GGA-PBEsol run on Al2Mo3V3C4 (P3m1, No. 156), in the unit cell of Ta3Mo3Al2C4 finished: average nearest-neighbor distance = 2.219 Å, mean V-site bond distance (CN = 3) = 2.024 Å
GGA-PBEsol run on AlInLaGe2 (P3m1, No. 156), in the unit cell of SrInAlGe2 finished: average nearest-neighbor distance = 2.735 Å, mean La-site bond distance (CN = 6) = 3.160 Å
r²SCAN run on SrLiSb (P4/nmm, No. 129), in the unit cell of LiBaSb finished: average nearest-neighbor distance = 3.158 Å, mean Sr-site bond distance (CN = 10) = 3.584 Å
r²SCAN run on ordered GaP0.25As0.25Sb0.5 (P3m1, No. 156), in the unit cell of In4PAsSb2 finished: average nearest-neighbor distance = 2.657 Å, mean Ga-site bond distance (CN = 4) = 2.724 Å
GGA-PBEsol run on ordered KNa0.5Li0.5Se (P-4m2, No. 115), in the unit cell of K2NaLiS2 finished: average nearest-neighbor distance = 2.840 Å, mean Se-site bond distance (CN = 4) = 2.692 Å
r²SCAN run on Nb3Ta3As3Sb2P (C2, No. 5), (001) plane strained biaxially by -2.25%, remaining dimensions unchanged finished: average nearest-neighbor distance = 2.573 Å, d_min(Nb–first shell) = 2.570 Å, maximum distance from Nb to its first-shell neighbors = 2.718 Å
r²SCAN run on SrGeTeO6 (P312), on the lattice of SrSnTeO6 finished: average nearest-neighbor distance = 2.031 Å, mean Ge-site bond distance (CN = 6) = 1.956 Å
r²SCAN run on Sr2MnPbTe4 (P2/m), on the lattice of Sr2CaPbTe4 finished: average nearest-neighbor distance = 3.213 Å, mean Mn-site bond distance (CN = 6) = 3.134 Å
r²SCAN run on ScSbO4 (Cmmm, No. 65), (010) plane strained biaxially by -3%, remaining dimensions unchanged finished: average nearest-neighbor distance = 1.951 Å, d_min(O–first shell) = 1.898 Å, maximum distance from O to its first-shell neighbors = 2.144 Å
r²SCAN run on Ga2PtRhTi2 (P-6m2, No. 187), (0001) plane strained biaxially by +2.4%, remaining dimensions unchanged finished: average nearest-neighbor distance = 2.595 Å, d_min(Ti–first shell) = 2.597 Å, maximum distance from Ti to its first-shell neighbors = 2.934 Å
r²SCAN run on Ta2CrFe (Fm-3m), +3% biaxial strain in the (001) plane, other dimensions held finished: average nearest-neighbor distance = 2.697 Å, d_min(Ta–first shell) = 2.697 Å, maximum distance from Ta to its first-shell neighbors = 2.697 Å
r²SCAN run on InAl4AsSb4 (R3m), on the lattice of InGa4AsSb4 finished: average nearest-neighbor distance = 2.620 Å, mean Al-site bond distance (CN = 4) = 2.634 Å
r²SCAN run on CdZnS2 (R3m), -2.4% uniaxial strain along [0001], other dimensions held finished: average nearest-neighbor distance = 2.364 Å, d_min(Zn–first shell) = 2.296 Å, maximum distance from Zn to its first-shell neighbors = 2.382 Å
HSE run on ordered Ga0.5Al0.5P0.75Sb0.25 (R3m, No. 160), [0001], [1-100] shear strain component = +4.5% finished: average nearest-neighbor distance = 2.395 Å, d_min(Al–first shell) = 2.368 Å, maximum distance from Al to its first-shell neighbors = 2.559 Å
r²SCAN run on FeCo2Si (Fm-3m, No. 225), under uniaxial strain of -3.6% in the [001] direction, other dimensions fixed finished: average nearest-neighbor distance = 2.396 Å, d_min(Si–first shell) = 2.396 Å, maximum distance from Si to its first-shell neighbors = 2.396 Å
r²SCAN run on SbP3 (R32, No. 155), in the unit cell of AsP3 finished: average nearest-neighbor distance = 2.367 Å, mean Sb-site bond distance (CN = 3) = 2.767 Å
r²SCAN+D3(BJ) run on InGa2Te2Se (Cm), +3% biaxial strain in the (001) plane, other dimensions held finished: average nearest-neighbor distance = 2.578 Å, d_min(Se–first shell) = 2.468 Å, maximum distance from Se to its first-shell neighbors = 2.686 Å
r²SCAN+D3(BJ) run on 4H-stannic sulfide, [1-100], [0001] shear strain component = +3.38% finished: average nearest-neighbor distance = 2.565 Å, d_min(Sn–first shell) = 2.563 Å, maximum distance from Sn to its first-shell neighbors = 2.574 Å
r²SCAN run on TiAg2Rb2Se4 (C222, No. 21), in the unit cell of K2Ag2TiSe4 finished: average nearest-neighbor distance = 2.703 Å, mean Rb-site bond distance (CN = 18) = 3.905 Å
HSE run on CaZnOSe (P63mc), on the lattice of CaZnOS finished: average nearest-neighbor distance = 2.106 Å, mean Se-site bond distance (CN = 3) = 2.408 Å
GGA-PBEsol run on PbHgF6 (R-3, No. 148), in the unit cell of HgSnF6 finished: average nearest-neighbor distance = 2.110 Å, mean Pb-site bond distance (CN = 6) = 2.087 Å
HSE run on SnGaCuTe4 (I-4, No. 82), in the unit cell of CuAlSnTe4 finished: average nearest-neighbor distance = 2.646 Å, mean Ga-site bond distance (CN = 4) = 2.643 Å
HSE run on InGaBAlP4 (Pm, No. 6), under uniaxial strain of -3.6% in the [001] direction, other dimensions fixed finished: average nearest-neighbor distance = 2.175 Å, d_min(P–first shell) = 1.968 Å, maximum distance from P to its first-shell neighbors = 2.464 Å
r²SCAN run on CaLaSi4 (P-3m1, No. 164), in the unit cell of SrCaSi4 finished: average nearest-neighbor distance = 2.629 Å, mean La-site bond distance (CN = 6) = 3.147 Å
r²SCAN run on BaMoN2 (P4/nmm), on the lattice of BaSnN2 finished: average nearest-neighbor distance = 2.176 Å, mean Mo-site bond distance (CN = 5) = 2.102 Å
r²SCAN run on Ba4PoTe3 (Pm-3m, No. 221), (001) plane strained biaxially by +2.4%, remaining dimensions unchanged finished: average nearest-neighbor distance = 3.549 Å, d_min(Ba–first shell) = 3.549 Å, maximum distance from Ba to its first-shell neighbors = 3.634 Å
r²SCAN run on wurtz-stannite CZSiS, under uniaxial strain of +2.25% in the [001] direction, other dimensions fixed finished: average nearest-neighbor distance = 2.214 Å, d_min(Zn–first shell) = 2.336 Å, maximum distance from Zn to its first-shell neighbors = 2.379 Å
r²SCAN run on Sn2InMg9 (P4/mmm, No. 123), in the unit cell of Mg9InGa2 finished: average nearest-neighbor distance = 3.072 Å, mean Sn-site bond distance (CN = 12) = 3.084 Å
r²SCAN run on LaSbS2F2 (Pmn21, No. 31), (001) plane strained biaxially by +2.25%, remaining dimensions unchanged finished: average nearest-neighbor distance = 2.424 Å, maximum distance from La to its first-shell neighbors = 2.365 Å
r²SCAN run on Ba2FeTaO6 (barium iron tantalate) (Fm-3m, No. 225), in the unit cell of Ba2AlTaO6 finished: average nearest-neighbor distance = 2.148 Å, mean Fe-site bond distance (CN = 6) = 2.012 Å
r²SCAN+D3(BJ) run on Sn3CdO4 (Amm2, No. 38), (001) plane strained biaxially by +2%, remaining dimensions unchanged finished: average nearest-neighbor distance = 2.184 Å, d_min(Cd–first shell) = 2.234 Å, maximum distance from Cd to its first-shell neighbors = 2.267 Å
GGA-PBEsol run on orthorhombic platinum monosilicide, (100) plane strained biaxially by +3%, remaining dimensions unchanged finished: average nearest-neighbor distance = 2.429 Å, d_min(Pt–first shell) = 2.429 Å, maximum distance from Pt to its first-shell neighbors = 3.009 Å